| formula | space group | case | theory | remark | top zone-centre optical mode [cm^-1] | experimental value |
|---|---|---|---|---|---|---|
| BiTeF | P3m1 | - | rVV10 | without LO-TO splitting | 165 | - |
| NbTi₂Si₂ | P4/mbm | - | WC | without LO-TO splitting | 472 | - |
| CdScRbBr₆ | P312 | - | PBEsol | without LO-TO splitting | 252 | - |
| Os₂Ca₂Ge₂C | C2/m | - | r²SCAN | doubtful: two programs disagree under PBEsol; without LO-TO splitting | 935 | - |
| ScCsS₂O₈ | P3̄m1 | - | r²SCAN | without LO-TO splitting | 1289 | - |
| Nb₂SrO₆ | C2/m | - | PBEsol | without LO-TO splitting | 843 | - |
| SnZnPbTe₃ | Imm2 | - | LDA | without LO-TO splitting | 126 | - |
| TaNbSi2As2 | P4mm | - | PBEsol | without LO-TO splitting | 429 | - |
| HfMo2O8 | P-3m1 | -2.4% biaxial strain in the (0001) plane | r2SCAN+D3(BJ) | without LO-TO splitting | 1052 | - |
| Ga₅InAs₆ | P31m | +3% strain applied along the [112̄0] axis | HSE06 | without LO-TO splitting | 265 | - |
| TiCaO₃ | R3c | - | r2SCAN+D3(BJ) | without LO-TO splitting | 842 | - |
| InYSe₂ | R3m | - | PBEsol | doubtful: it relaxed to a cell whose proportions differ from the given one's by over 8%; without LO-TO splitting | 197 | - |
| NbBiPb₂O₆ | R3 | using the Sn₂BiNbO₆ cell parameters | r2SCAN+rVV10 | without LO-TO splitting | 724 | - |
| HfK₂H₆ | P6̄2m | - | PET-MAD-S 1.6 (machine-learned potential) | without LO-TO splitting | 1331 | - |
| 3R-NbSe₂ | R3m | biaxial ε∥ = +1%, (0001) plane | HSE06+D3(BJ) | without LO-TO splitting | 303 | - |
| ordered V₃Ge₀.₅Sn₀.₅ | Pm3̄ | - | PET-OMat-S (machine-learned potential) | without LO-TO splitting | 259 | - |
| CaGe₄O₉ | C2 | biaxially strained by +1% in the (010) plane, cell otherwise fixed | PBEsol | without LO-TO splitting | 848 | - |
| RuO2 | P42/mnm | +3% biaxial strain in the (110) plane | PBEsol | without LO-TO splitting | 696 | unstrained RuO2 (rutile, P42/mnm): highest zone-centre phonon = 716 cm⁻¹ (single crystal, B2g, highest of Raman-active modes only, Raman scattering) |
| Pt₃Mg₂As | R3̄m | - | SevenNet-0 (machine-learned potential) | without LO-TO splitting | 247 | - |
| RuMn₂Ti₂ | R3̄m | - | PBEsol | without LO-TO splitting | 303 | - |
| PdCd | Pnma | - | PET-MAD-S 1.6 (machine-learned potential) | without LO-TO splitting | 184 | - |
| MnCaF₆ | R3̄ | biaxial ε∥ = +0.5%, (0001) plane | r²SCAN | doubtful: it relaxed to a cell whose proportions differ from the given one's by over 8%; without LO-TO splitting | 632 | - |
| BClBrI | P21/m | at 2 GPa | HSE06+D3 | without LO-TO splitting | 910 | - |
| In4AlPAs4 | Imm2 | +2% uniaxial strain along [100] | PBEsol | without LO-TO splitting | 338 | - |
| PdLa₂Si₃ | Pmm2 | biaxially strained by +3% in the (001) plane, cell otherwise fixed | PET-MAD-S 1.6 (machine-learned potential) | without LO-TO splitting | 356 | - |
| AuRu | P4/nmm | - | PBEsol | without LO-TO splitting | 263 | - |
| Ba2ScFeO6 | Fm-3m | - | AM05 | not the ground state; without LO-TO splitting | 704 | - |
| Mg₄BeSSe₄ | R3m | - | HSE06 | without LO-TO splitting | 536 | - |
| RhAuF₄ | Cmmm | using the AgRhF₄ cell parameters | rVV10 | without LO-TO splitting | 503 | - |
| InOs₂Ta | Fm3̄m | - | PBEsol | without LO-TO splitting | 198 | - |
| InNi₂PdSb | P3m1 | external pressure of 7.5 GPa | r²SCAN | without LO-TO splitting | 294 | - |
| BeZnGe2As4 | I-4 | +2.25% shear strain between [100] and [001] | r²SCAN | without LO-TO splitting | 511 | - |